Simulation summary

[mBJ] P1 Rh1 Se1 (P213, cubic): calculated E_gap = 1.5 eV
[TM] Ir4 Mg1 Sc5 (P4/mmm, tetragonal): calculated E_gap = 0.0 eV
[HSE06] C2 Co1 Sc1, (100) film, thickness of about 12 Å, with substitution of the outermost Co by Ni: calculated E_gap = 0.0 eV
[HSE03] Ga1 In1 Zn1, (001) film, roughly 12 angstroms thick, using the ordered phase's crystallographic axes, outermost gallium atoms replaced by lead: calculated E_gap = 0.0 eV
[HSE03] RbNbAsO5Cl (P4/nmm), (100) surface, 13.4 Å film: calculated E_gap = 4.6 eV
[HLE17] As2 Ca1 Y2 (P4/mbm, tetragonal), (101) surface plane, film thickness 10.5 Å: calculated E_gap = 0.0 eV
[HSE06] Al3 Ir2 Rh1 Zr3 (P-62m, hexagonal), (10-10) surface plane, film thickness 6.1 Å: calculated E_gap = 0.0 eV
[TM] Br2 Cl4 Cs2 Zr1 (C2/m, monoclinic): calculated E_gap = 3.4 eV
[HSE03] Ag3 Pt1 (Pm-3m, cubic), (311) surface plane, film thickness 3.6 Å: calculated E_gap = 0.0 eV
[HSE06] Au3 Pd8 (C2/m, monoclinic), (001) surface plane, film thickness 9.7 Å: calculated E_gap = 0.0 eV
[HSE06] Pb2CdSnTe4 (R3m), (11-20) surface, 6.7 Å film: calculated E_gap = 0.7 eV
[PBEsol] Mo1 N6 Sc5 (C2/m, monoclinic), (010) surface plane, film thickness 4.7 Å: calculated E_gap = 0.0 eV
[HISS] Hf2Au2In (P42/mnm): calculated E_gap = 0.0 eV
[PBEsol] Ge1 Si5 (P2/c, monoclinic), (001) surface plane, H-terminated 12.3 Å slab: calculated E_gap = 1.0 eV
[r²SCAN] P2 Pt2 Sr1 Y1 (P-3m1, trigonal), (11-20) surface plane, film thickness 4.1 Å: calculated E_gap = 0.0 eV
[optB88-vdW] SrMgAu2Zn (C2): calculated E_gap = 0.0 eV
[HSE06] Cl1 N2 Sr2 (C2/c, monoclinic), (010) surface plane, film thickness 4.1 Å (remark: doubtful): calculated E_gap = 0.4 eV
[HSE06] Al10 As3 P5 Sb2 (Pm, monoclinic): calculated E_gap = 0.0 eV
[HSE06] Ir1 Pd1 Te3 (Cmc21, orthorhombic), (110) surface plane, film thickness 8.0 Å: calculated E_gap = 0.0 eV
[HSE06] Os1 Ru1 Ta6 (C2/m, monoclinic): calculated E_gap = 0.0 eV
[HSE06] Ir1 P1 Zr2 (P21/m, monoclinic), (001) surface plane, film thickness 14.1 Å: calculated E_gap = 0.0 eV
[HSE06] Cd1 Se3 Te2 Zn4 (Imm2, orthorhombic), (010) surface plane, film thickness 4.2 Å: calculated E_gap = 2.6 eV
[r²SCAN] Cl6 Cs1 Hg1 Tl1 (P312, trigonal): calculated E_gap = 2.5 eV
[HSE06] Fe2 Na2 O1 Se2 (I4/mmm, tetragonal), (100) surface plane, film thickness 10.0 Å: calculated E_gap = 0.0 eV